Relaxed structures from a DFT study of O on C's site at the coherent twin boundary on (111) in C (Fd-3m)

They can include metastable forms and reference structures, such as a clean host or a free molecule. Learned potentials proposed many of the starting structures, and made any amorphous part.

A guest at one site (C431O), relaxed in r2SCAN:
432
Lattice="7.5515 -4.3599 0 0 8.7197 0 0 0 37.0507" pbc="T T T"
C 3.775 -2.18 1.493
C 6.294 -2.181 1.501
C 0.003 -0.002 1.502
C 2.523 -0.001 1.494
C 5.039 -0.001 1.501
C 1.262 2.177 1.501
C 3.782 2.179 1.497
C 6.297 2.178 1.501
C 0.003 4.355 1.497
C 2.52 4.356 1.501
C 5.036 4.359 1.501
C 1.263 6.535 1.494
C 5.028 -2.903 2.004
C 1.267 -0.731 2.005
C 3.779 -0.727 2.011
C 6.296 -0.729 2.015
C 0.002 1.45 2.018
C 2.526 1.453 2.006
C 5.04 1.453 2.015
C 1.261 3.629 2.015
C 3.779 3.631 2.015
C 6.296 3.633 2.018
C 0.004 5.805 2.006
C 2.519 5.81 2.011
C 5.022 -2.9 3.534
C 1.274 -0.736 3.537
C 2.532 1.454 3.541
C 0.007 5.8 3.541
C 3.782 -0.726 3.554
C 6.296 -0.728 3.559
C 0.001 1.45 3.563
C 5.042 1.454 3.558
C 1.262 3.626 3.558
C 3.778 3.631 3.559
C 6.296 3.634 3.563
C 2.519 5.807 3.554
C 1.285 0.722 4.041
C 0.017 7.246 4.041
C 6.271 -3.62 4.068
C 2.529 -1.46 4.066
C 5.034 -1.447 4.07
C 3.786 0.728 4.069
C 6.3 0.727 4.071
C 0.002 2.9 4.075
C 2.52 2.9 4.071
C 5.041 2.908 4.075
C 1.262 5.077 4.069
C 3.771 5.083 4.07
C 6.066 -3.502 5.536
C 2.536 -1.464 5.614
C 7.544 -1.471 5.618
C 5.027 -1.425 5.621
C 1.336 0.681 5.555
C 3.796 0.735 5.617
C 6.309 0.74 5.617
C 2.514 2.886 5.617
C 5.046 2.922 5.618
C 1.262 5.065 5.617
C 3.747 5.079 5.621
C 0.078 7.222 5.555
O 0.234 -0.135 5.931
C 3.775 -2.18 6.136
C 6.27 -2.17 6.132
C 2.553 -0.008 6.127
C 5.041 0.022 6.134
C 1.239 2.138 6.135
C 3.783 2.182 6.135
C 6.32 2.218 6.135
C 2.501 4.343 6.134
C 0.002 4.352 6.135
C 5.014 4.374 6.132
C 1.284 6.512 6.127
C 3.772 -2.178 7.681
C 6.286 -2.183 7.683
C 2.512 0.003 7.68
C 5.035 0.008 7.679
C 7.549 -0.003 7.679
C 1.25 2.161 7.682
C 3.777 2.183 7.679
C 6.305 2.196 7.682
C 2.511 4.355 7.679
C 5.034 4.367 7.683
C 1.253 6.543 7.68
C 7.54 -4.353 7.93
C 5.03 -2.904 8.201
C 7.543 -2.909 8.226
C 1.251 -0.723 8.225
C 3.772 -0.723 8.197
C 6.289 -0.727 8.198
C 2.516 1.452 8.198
C 5.038 1.461 8.195
C 1.254 3.626 8.195
C 3.774 3.636 8.198
C 6.29 3.642 8.226
C 0.001 5.815 8.198
C 2.512 5.814 8.197
C 5.032 -2.906 9.771
C 7.547 -2.889 9.799
C 1.271 -0.734 9.796
C 3.775 -0.725 9.768
C 6.29 -0.723 9.768
C 2.514 1.452 9.769
C 5.033 1.455 9.767
C 7.55 1.456 9.769
C 1.256 3.633 9.767
C 3.771 3.634 9.768
C 6.275 3.628 9.799
C 2.516 5.813 9.768
C 7.549 -4.358 10.309
C 3.774 -2.179 10.286
C 6.288 -2.173 10.296
C 2.52 0 10.295
C 5.032 0.002 10.284
C 7.549 0.002 10.284
C 1.257 2.185 10.295
C 3.773 2.181 10.284
C 6.288 2.178 10.295
C 2.514 4.36 10.284
C 5.026 4.361 10.296
C 1.26 6.537 10.295
C 7.549 -4.359 11.838
C 3.773 -2.179 11.828
C 6.288 -2.176 11.833
C 2.519 0.002 11.833
C 5.032 0.002 11.828
C 7.55 0.001 11.828
C 1.259 2.183 11.833
C 3.774 2.181 11.828
C 6.291 2.178 11.833
C 2.515 4.361 11.828
C 5.028 4.362 11.833
C 1.257 6.537 11.833
C 6.289 -3.631 12.347
C 2.516 -1.453 12.344
C 5.031 -1.451 12.344
C 7.549 -1.451 12.344
C 1.258 0.729 12.346
C 3.775 0.728 12.344
C 6.291 0.726 12.344
C 2.516 2.908 12.344
C 5.031 2.907 12.344
C 7.55 2.906 12.346
C 1.257 5.086 12.344
C 3.772 5.088 12.344
C 6.29 -3.632 13.885
C 2.516 -1.453 13.884
C 5.031 -1.452 13.884
C 7.55 -1.452 13.884
C 1.258 0.728 13.885
C 3.775 0.728 13.884
C 6.291 0.726 13.884
C 2.516 2.908 13.884
C 5.032 2.907 13.884
C 7.55 2.906 13.885
C 1.257 5.086 13.884
C 3.773 5.088 13.884
C 5.032 -2.905 14.398
C 7.55 -2.905 14.397
C 1.257 -0.726 14.397
C 3.774 -0.725 14.398
C 6.291 -0.726 14.397
C 2.516 1.455 14.398
C 5.033 1.454 14.397
C 7.55 1.453 14.398
C 1.257 3.634 14.397
C 3.774 3.634 14.397
C 6.291 3.634 14.397
C 2.515 5.814 14.398
C 5.033 -2.906 15.937
C 7.55 -2.906 15.937
C 1.257 -0.726 15.937
C 3.774 -0.726 15.937
C 6.291 -0.726 15.937
C 2.516 1.454 15.937
C 5.033 1.454 15.937
C 7.55 1.453 15.937
C 1.257 3.634 15.937
C 3.775 3.634 15.937
C 6.291 3.634 15.937
C 2.516 5.814 15.937
C 7.55 -4.359 16.45
C 3.774 -2.179 16.451
C 6.292 -2.179 16.45
C 2.516 0.001 16.45
C 5.033 0.001 16.45
C 7.55 0 16.451
C 1.257 2.18 16.45
C 3.775 2.181 16.451
C 6.292 2.18 16.45
C 2.516 4.36 16.45
C 5.033 4.361 16.45
C 1.257 6.54 16.45
C 7.551 -4.359 17.99
C 3.775 -2.179 17.99
C 6.292 -2.18 17.99
C 2.516 0 17.99
C 5.033 0 17.99
C 7.551 0 17.99
C 1.258 2.18 17.99
C 3.775 2.18 17.99
C 6.292 2.18 17.99
C 2.516 4.36 17.99
C 5.033 4.36 17.99
C 1.258 6.54 17.99
C 6.292 -3.633 18.503
C 2.516 -1.453 18.504
C 5.033 -1.453 18.503
C 7.551 -1.453 18.503
C 1.258 0.727 18.503
C 3.775 0.727 18.503
C 6.292 0.727 18.503
C 2.516 2.907 18.503
C 5.034 2.907 18.503
C 7.551 2.907 18.503
C 1.258 5.087 18.503
C 3.775 5.087 18.503
C 6.292 -3.633 20.043
C 2.517 -1.453 20.043
C 5.034 -1.453 20.043
C 1.258 0.727 20.043
C 3.775 0.727 20.043
C 6.292 0.727 20.043
C -0.001 2.907 20.043
C 2.517 2.907 20.043
C 5.034 2.907 20.043
C 1.258 5.087 20.043
C 3.775 5.087 20.043
C -0.001 7.267 20.043
C 5.034 -2.906 20.557
C 1.258 -0.727 20.557
C 3.775 -0.727 20.557
C 6.292 -0.727 20.557
C 0 1.453 20.557
C 2.517 1.453 20.557
C 5.034 1.453 20.557
C 1.258 3.633 20.557
C 3.775 3.633 20.557
C 6.292 3.633 20.557
C 0 5.813 20.557
C 2.517 5.813 20.557
C 5.034 -2.907 22.096
C 1.258 -0.727 22.096
C 3.776 -0.727 22.096
C 6.293 -0.727 22.096
C 0 1.453 22.096
C 2.517 1.453 22.096
C 5.034 1.453 22.096
C 1.258 3.633 22.096
C 3.776 3.633 22.096
C 6.293 3.633 22.096
C 0 5.813 22.096
C 2.517 5.813 22.096
C 3.776 -2.18 22.61
C 6.293 -2.18 22.61
C 0 0 22.61
C 2.517 0 22.61
C 5.034 0 22.61
C 1.259 2.18 22.61
C 3.776 2.18 22.61
C 6.293 2.18 22.61
C 0 4.36 22.61
C 2.517 4.36 22.61
C 5.034 4.36 22.61
C 1.259 6.54 22.61
C 3.776 -2.18 24.149
C 6.293 -2.18 24.149
C 0 0 24.149
C 2.517 0 24.149
C 5.035 0 24.149
C 1.259 2.18 24.149
C 3.776 2.18 24.149
C 6.293 2.18 24.149
C 0 4.36 24.149
C 2.517 4.36 24.149
C 5.035 4.36 24.149
C 1.259 6.539 24.149
C 6.293 -3.634 24.663
C 2.518 -1.454 24.663
C 5.035 -1.454 24.663
C 1.259 0.726 24.663
C 3.776 0.726 24.663
C 6.293 0.726 24.663
C 0 2.906 24.663
C 2.518 2.906 24.663
C 5.035 2.906 24.663
C 1.259 5.086 24.663
C 3.776 5.086 24.663
C 0 7.266 24.663
C 6.294 -3.634 26.201
C 2.518 -1.454 26.201
C 5.035 -1.454 26.201
C 1.259 0.726 26.201
C 3.776 0.726 26.201
C 6.294 0.726 26.201
C 0.001 2.906 26.201
C 2.518 2.906 26.201
C 5.035 2.906 26.201
C 1.259 5.086 26.201
C 3.776 5.086 26.201
C 0.001 7.266 26.201
C 5.035 -2.907 26.718
C 1.259 -0.727 26.718
C 3.777 -0.727 26.718
C 6.294 -0.727 26.718
C 0.001 1.453 26.718
C 2.518 1.453 26.718
C 5.035 1.453 26.718
C 1.259 3.633 26.718
C 3.777 3.633 26.718
C 6.294 3.633 26.718
C 0.001 5.813 26.718
C 2.518 5.813 26.718
C 5.035 -2.907 28.282
C 1.26 -0.727 28.282
C 3.777 -0.727 28.282
C 6.294 -0.727 28.282
C 0.001 1.452 28.282
C 2.518 1.452 28.282
C 5.035 1.452 28.282
C 1.26 3.632 28.282
C 3.777 3.632 28.282
C 6.294 3.632 28.282
C 0.001 5.812 28.282
C 2.518 5.812 28.282
C 6.294 -3.634 28.799
C 2.518 -1.454 28.799
C 5.036 -1.454 28.799
C 1.26 0.726 28.799
C 3.777 0.726 28.799
C 6.294 0.726 28.799
C 0.001 2.906 28.799
C 2.518 2.906 28.799
C 5.036 2.906 28.799
C 1.26 5.086 28.799
C 3.777 5.086 28.799
C 0.001 7.266 28.799
C 6.294 -3.634 30.337
C 2.519 -1.454 30.337
C 5.036 -1.454 30.337
C 1.26 0.726 30.337
C 3.777 0.726 30.337
C 6.294 0.726 30.337
C 0.002 2.905 30.337
C 2.519 2.905 30.337
C 5.036 2.906 30.337
C 1.26 5.085 30.337
C 3.777 5.085 30.337
C 0.002 7.265 30.337
C 3.777 -2.181 30.85
C 6.295 -2.181 30.85
C 0.002 -0.001 30.85
C 2.519 -0.001 30.85
C 5.036 -0.001 30.85
C 1.26 2.179 30.85
C 3.777 2.179 30.85
C 6.295 2.179 30.85
C 0.002 4.359 30.85
C 2.519 4.359 30.85
C 5.036 4.359 30.85
C 1.26 6.539 30.85
C 3.778 -2.181 32.39
C 6.295 -2.181 32.39
C 0.002 -0.001 32.39
C 2.519 -0.001 32.39
C 5.036 -0.001 32.39
C 1.261 2.179 32.39
C 3.778 2.179 32.39
C 6.295 2.179 32.39
C 0.002 4.359 32.39
C 2.519 4.358 32.39
C 5.036 4.359 32.39
C 1.26 6.538 32.39
C 5.036 -2.908 32.904
C 1.26 -0.728 32.903
C 3.778 -0.728 32.903
C 6.295 -0.728 32.903
C 0.002 1.452 32.903
C 2.519 1.452 32.903
C 5.037 1.452 32.903
C 1.261 3.632 32.903
C 3.778 3.632 32.903
C 6.295 3.632 32.903
C 0.002 5.812 32.903
C 2.519 5.812 32.903
C 5.037 -2.908 34.444
C 1.261 -0.728 34.443
C 3.778 -0.728 34.443
C 6.295 -0.728 34.443
C 0.002 1.452 34.443
C 2.52 1.452 34.443
C 5.037 1.452 34.443
C 1.261 3.631 34.443
C 3.778 3.632 34.443
C 6.295 3.632 34.443
C 0.002 5.812 34.443
C 2.519 5.811 34.443
C 6.295 -3.635 34.957
C 2.519 -1.455 34.955
C 5.037 -1.455 34.957
C 1.261 0.725 34.956
C 3.779 0.725 34.956
C 6.296 0.725 34.957
C 0.002 2.905 34.956
C 2.52 2.905 34.957
C 5.037 2.905 34.956
C 1.261 5.084 34.956
C 3.778 5.085 34.957
C 0.002 7.265 34.956
C 6.295 -3.635 36.498
C 2.519 -1.455 36.493
C 5.037 -1.455 36.496
C 1.261 0.725 36.497
C 3.78 0.725 36.496
C 6.296 0.725 36.497
C 0.003 2.904 36.496
C 2.52 2.905 36.497
C 5.038 2.905 36.496
C 1.261 5.084 36.496
C 3.778 5.085 36.496
C 0.003 7.265 36.497
C 3.776 -2.18 37.007
C 6.296 -2.181 37.011
C 0.003 -0.002 37.011
C 2.521 -0.001 37.007
C 5.038 -0.001 37.01
C 1.261 2.178 37.01
C 3.78 2.179 37.009
C 6.296 2.179 37.01
C 0.003 4.356 37.009
C 2.52 4.357 37.01
C 5.037 4.358 37.011
C 1.262 6.537 37.007

A guest at one site (C431O), relaxed in r2SCAN:
432
Lattice="7.5515 -4.3599 0 0 8.7197 0 0 0 37.0507" pbc="T T T"
C 6.283 -2.178 1.489
C 2.518 -0.004 1.494
C 5.033 -0.002 1.505
C 7.549 -0.003 1.504
C 1.256 2.182 1.494
C 3.781 2.182 1.49
C 6.291 2.177 1.503
C 2.516 4.359 1.505
C 5.031 4.359 1.503
C 7.544 4.355 1.491
C 1.255 6.529 1.489
C 3.773 6.538 1.504
C 7.532 -2.901 1.99
C 3.775 -0.728 2.018
C 6.292 -0.731 2.017
C 7.549 1.45 2.016
C 2.532 1.461 1.992
C 5.034 1.451 2.017
C 1.257 3.632 2.018
C 3.774 3.633 2.017
C 6.289 3.63 2.015
C 2.514 5.813 2.017
C 5.031 5.812 2.016
C 1.254 7.972 1.99
C 7.546 -2.914 3.533
C 2.513 1.451 3.533
C 1.25 7.991 3.533
C 3.774 -0.726 3.565
C 6.296 -0.735 3.565
C 5.031 1.45 3.564
C 7.549 1.453 3.563
C 1.259 3.631 3.565
C 3.772 3.631 3.564
C 6.289 3.63 3.561
C 2.512 5.819 3.565
C 5.033 5.81 3.563
C 1.249 0.72 3.799
C 5.035 -1.457 4.079
C 2.509 -1.436 4.077
C 3.771 0.724 4.078
C 6.294 0.718 4.078
C 0.011 2.89 4.077
C 2.513 2.903 4.078
C 5.031 2.904 4.078
C 7.545 2.909 4.076
C 1.256 5.088 4.079
C 3.77 5.09 4.078
C 6.292 5.079 4.076
C 5.042 -1.456 5.624
C 2.497 -1.412 5.625
C 3.811 0.734 5.633
C 6.299 0.704 5.625
C 0.026 2.868 5.625
C 2.542 2.933 5.633
C 5.033 2.905 5.624
C 7.528 2.896 5.627
C 1.26 5.093 5.624
C 3.76 5.102 5.625
C 6.273 5.071 5.627
O 1.492 0.861 5.813
C 3.772 -2.161 6.142
C 6.304 -2.196 6.142
C 5.054 -0.009 6.141
C 3.794 2.19 6.146
C 6.285 2.15 6.138
C 0.015 4.346 6.142
C 2.52 4.38 6.141
C 5.005 4.367 6.138
C 1.251 6.557 6.142
C 2.592 0.045 6.201
C 1.335 2.222 6.201
C 7.326 4.229 6.223
C 3.778 -2.174 7.686
C 6.299 -2.182 7.683
C 2.541 0.004 7.714
C 5.044 -0.003 7.688
C 1.275 2.198 7.714
C 3.787 2.186 7.692
C 6.292 2.173 7.688
C 7.529 4.346 7.689
C 0.007 4.358 7.686
C 2.52 4.369 7.688
C 5.028 4.362 7.688
C 1.26 6.545 7.683
C 5.036 -2.906 8.202
C 1.259 -0.724 8.198
C 3.789 -0.728 8.219
C 6.3 -0.728 8.203
C 0.003 1.452 8.198
C 2.532 1.461 8.224
C 5.041 1.451 8.208
C 1.264 3.644 8.219
C 3.777 3.639 8.208
C 6.28 3.625 8.228
C 0.002 5.813 8.202
C 2.52 5.819 8.203
C 5.037 -2.906 9.77
C 1.259 -0.725 9.768
C 3.783 -0.728 9.777
C 6.298 -0.727 9.77
C 0.002 1.452 9.768
C 2.524 1.457 9.78
C 5.038 1.452 9.774
C 1.262 3.639 9.777
C 3.777 3.636 9.774
C 6.286 3.629 9.78
C 0.002 5.814 9.77
C 2.52 5.817 9.77
C 3.779 -2.18 10.29
C 6.296 -2.18 10.286
C 0 -0.001 10.287
C 2.52 0 10.29
C 5.039 0 10.291
C 1.261 2.181 10.29
C 3.78 2.182 10.293
C 6.294 2.178 10.293
C 0.003 4.362 10.29
C 2.52 4.363 10.291
C 5.034 4.361 10.293
C 1.261 6.542 10.286
C 3.778 -2.18 11.829
C 6.296 -2.18 11.827
C 0.002 0 11.827
C 2.519 0 11.828
C 5.038 0 11.829
C 1.26 2.181 11.828
C 3.779 2.181 11.83
C 6.295 2.179 11.83
C 0.002 4.361 11.829
C 2.52 4.362 11.829
C 5.035 4.361 11.83
C 1.261 6.541 11.827
C 6.295 -3.633 12.341
C 2.519 -1.453 12.341
C 5.037 -1.453 12.342
C 1.26 0.727 12.341
C 3.778 0.727 12.342
C 6.295 0.727 12.344
C 0.002 2.907 12.341
C 2.519 2.908 12.342
C 5.037 2.907 12.343
C 1.261 5.088 12.342
C 3.778 5.088 12.344
C 0.002 7.267 12.341
C 6.295 -3.633 13.881
C 2.519 -1.453 13.882
C 5.036 -1.453 13.882
C 1.26 0.727 13.881
C 3.778 0.727 13.882
C 6.295 0.727 13.883
C 0.002 2.907 13.882
C 2.519 2.907 13.882
C 5.036 2.907 13.882
C 1.26 5.087 13.882
C 3.777 5.087 13.883
C 0.002 7.267 13.881
C 5.036 -2.906 14.395
C 1.26 -0.726 14.395
C 3.778 -0.726 14.395
C 6.295 -0.726 14.395
C 0.002 1.454 14.395
C 2.519 1.454 14.395
C 5.036 1.454 14.395
C 1.26 3.634 14.395
C 3.777 3.634 14.395
C 6.295 3.634 14.395
C 0.002 5.814 14.395
C 2.519 5.814 14.395
C 5.036 -2.906 15.935
C 1.26 -0.726 15.935
C 3.777 -0.726 15.935
C 6.294 -0.727 15.935
C 0.002 1.454 15.935
C 2.519 1.453 15.935
C 5.036 1.453 15.935
C 1.26 3.633 15.935
C 3.777 3.633 15.935
C 6.295 3.634 15.935
C 0.002 5.813 15.935
C 2.519 5.813 15.935
C 3.777 -2.18 16.448
C 6.294 -2.18 16.448
C 0.002 0 16.448
C 2.519 0 16.448
C 5.036 0 16.448
C 1.26 2.18 16.448
C 3.777 2.18 16.448
C 6.294 2.18 16.448
C 0.001 4.36 16.448
C 2.519 4.36 16.448
C 5.036 4.36 16.448
C 1.26 6.54 16.448
C 3.777 -2.18 17.988
C 6.294 -2.18 17.988
C 0.001 0 17.988
C 2.518 0 17.988
C 5.035 0 17.988
C 1.26 2.18 17.988
C 3.777 2.18 17.988
C 6.294 2.18 17.988
C 0.001 4.36 17.988
C 2.518 4.36 17.988
C 5.036 4.36 17.988
C 1.26 6.54 17.988
C 6.294 -3.633 18.501
C 2.518 -1.453 18.501
C 5.035 -1.453 18.501
C 1.26 0.727 18.501
C 3.777 0.727 18.501
C 6.294 0.727 18.501
C 0.001 2.907 18.501
C 2.518 2.907 18.501
C 5.035 2.907 18.501
C 1.26 5.086 18.501
C 3.777 5.086 18.501
C 0.001 7.266 18.501
C 6.294 -3.633 20.041
C 2.518 -1.453 20.041
C 5.035 -1.453 20.041
C 1.259 0.726 20.041
C 3.777 0.726 20.041
C 6.294 0.726 20.041
C 0.001 2.906 20.041
C 2.518 2.906 20.041
C 5.035 2.906 20.041
C 1.259 5.086 20.041
C 3.777 5.086 20.041
C 0.001 7.266 20.041
C 5.035 -2.907 20.554
C 1.259 -0.727 20.554
C 3.776 -0.727 20.554
C 6.294 -0.727 20.554
C 0.001 1.453 20.554
C 2.518 1.453 20.554
C 5.035 1.453 20.554
C 1.259 3.633 20.554
C 3.776 3.633 20.554
C 6.294 3.633 20.554
C 0.001 5.813 20.554
C 2.518 5.813 20.554
C 5.035 -2.907 22.094
C 1.259 -0.727 22.094
C 3.776 -0.727 22.094
C 6.293 -0.727 22.094
C 0 1.453 22.094
C 2.518 1.453 22.094
C 5.035 1.453 22.094
C 1.259 3.633 22.094
C 3.776 3.633 22.094
C 6.293 3.633 22.094
C 0 5.813 22.094
C 2.518 5.813 22.094
C 3.776 -2.18 22.608
C 6.293 -2.18 22.608
C 0 0 22.608
C 2.518 0 22.608
C 5.035 0 22.608
C 1.259 2.179 22.608
C 3.776 2.179 22.608
C 6.293 2.179 22.608
C 0 4.359 22.608
C 2.518 4.359 22.608
C 5.035 4.359 22.608
C 1.259 6.539 22.608
C 3.776 -2.181 24.147
C 6.293 -2.181 24.147
C 0 -0.001 24.147
C 2.517 -0.001 24.147
C 5.034 -0.001 24.147
C 1.259 2.179 24.147
C 3.776 2.179 24.147
C 6.293 2.179 24.147
C 0 4.359 24.147
C 2.517 4.359 24.147
C 5.034 4.359 24.147
C 1.259 6.539 24.147
C 6.293 -3.634 24.661
C 2.517 -1.454 24.661
C 5.034 -1.454 24.661
C 1.259 0.726 24.661
C 3.776 0.726 24.661
C 6.293 0.726 24.661
C 0 2.906 24.661
C 2.517 2.906 24.661
C 5.034 2.906 24.661
C 1.259 5.086 24.661
C 3.776 5.086 24.661
C 0 7.266 24.661
C 5.034 -1.454 26.199
C 1.258 0.726 26.199
C 3.775 0.726 26.199
C 6.293 0.726 26.199
C 0 2.906 26.199
C 2.517 2.906 26.199
C 5.034 2.906 26.199
C 1.258 5.086 26.199
C 3.775 5.086 26.199
C 6.293 5.086 26.199
C 0 7.266 26.199
C 2.517 7.266 26.199
C 3.775 -0.727 26.716
C 6.293 -0.727 26.716
C 0 1.452 26.716
C 2.517 1.452 26.716
C 5.034 1.452 26.716
C 1.258 3.632 26.716
C 3.775 3.632 26.716
C 6.293 3.632 26.716
C 0 5.812 26.716
C 2.517 5.812 26.716
C 5.034 5.812 26.716
C 1.258 7.992 26.716
C 3.775 -0.728 28.28
C 6.292 -0.728 28.28
C -0.001 1.452 28.28
C 2.517 1.452 28.28
C 5.034 1.452 28.28
C 1.258 3.632 28.28
C 3.775 3.632 28.28
C 6.292 3.632 28.28
C -0.001 5.812 28.28
C 2.516 5.812 28.28
C 5.034 5.812 28.28
C 1.258 7.992 28.28
C 5.034 -1.454 28.797
C 1.258 0.726 28.797
C 3.775 0.726 28.797
C 6.292 0.726 28.797
C -0.001 2.905 28.797
C 2.516 2.905 28.797
C 5.034 2.905 28.797
C 1.258 5.085 28.797
C 3.775 5.085 28.797
C 6.292 5.085 28.797
C -0.001 7.265 28.797
C 2.516 7.265 28.797
C 5.033 -1.455 30.335
C 7.55 -1.455 30.335
C 1.258 0.725 30.335
C 3.775 0.725 30.335
C 6.292 0.725 30.335
C 2.516 2.905 30.335
C 5.033 2.905 30.335
C 7.551 2.905 30.335
C 1.258 5.085 30.335
C 3.775 5.085 30.335
C 6.292 5.085 30.335
C 2.516 7.265 30.335
C 6.292 -2.181 30.849
C 2.516 -0.001 30.849
C 5.033 -0.001 30.849
C 7.55 -0.001 30.849
C 1.258 2.179 30.849
C 3.775 2.179 30.849
C 6.292 2.179 30.849
C 2.516 4.359 30.849
C 5.033 4.359 30.849
C 7.55 4.359 30.849
C 1.257 6.538 30.849
C 3.775 6.539 30.849
C 6.291 -2.181 32.389
C 2.516 -0.001 32.388
C 5.033 -0.001 32.388
C 7.55 -0.002 32.388
C 1.257 2.178 32.388
C 3.775 2.179 32.389
C 6.292 2.178 32.388
C 2.516 4.358 32.388
C 5.033 4.359 32.388
C 7.55 4.358 32.388
C 1.257 6.538 32.389
C 3.774 6.538 32.388
C 7.55 -2.908 32.902
C 3.774 -0.728 32.901
C 6.291 -0.728 32.902
C 2.516 1.452 32.902
C 5.033 1.452 32.902
C 7.55 1.451 32.902
C 1.257 3.631 32.901
C 3.775 3.632 32.902
C 6.292 3.632 32.901
C 2.516 5.811 32.902
C 5.033 5.812 32.902
C 1.257 7.992 32.902
C 7.55 -2.908 34.442
C 3.774 -0.728 34.441
C 6.291 -0.728 34.442
C 2.516 1.452 34.442
C 5.033 1.452 34.442
C 7.55 1.451 34.442
C 1.257 3.631 34.441
C 3.775 3.632 34.442
C 6.291 3.632 34.441
C 2.515 5.811 34.442
C 5.032 5.812 34.442
C 1.257 7.991 34.442
C 5.031 -1.454 34.954
C 7.549 -1.454 34.955
C 1.257 0.725 34.955
C 3.775 0.725 34.955
C 6.291 0.725 34.956
C 2.516 2.906 34.955
C 5.034 2.906 34.954
C 7.549 2.904 34.954
C 1.257 5.083 34.954
C 3.774 5.085 34.956
C 6.29 5.085 34.954
C 2.516 7.264 34.955
C 5.03 -1.454 36.494
C 7.548 -1.454 36.494
C 1.257 0.725 36.496
C 3.776 0.725 36.495
C 6.291 0.725 36.498
C 2.517 2.906 36.495
C 5.034 2.906 36.494
C 7.549 2.903 36.494
C 1.257 5.082 36.494
C 3.774 5.085 36.498
C 6.289 5.085 36.494
C 2.515 7.263 36.494
C 6.286 -2.179 37.004
C 2.517 -0.003 37.007
C 5.033 -0.002 37.011
C 7.549 -0.003 37.011
C 1.257 2.18 37.007
C 3.779 2.181 37.004
C 6.291 2.178 37.01
C 2.515 4.358 37.011
C 5.032 4.359 37.01
C 7.547 4.357 37.005
C 1.256 6.532 37.004
C 3.773 6.538 37.011
